First-principles data

| compound | symmetry | theory | formation energy per atom [eV atom⁻¹] |
|---|---|---|---|
| PdZnCu₂ | Fm-3m, No. 225 | rev-vdW-DF2 | -0.16 |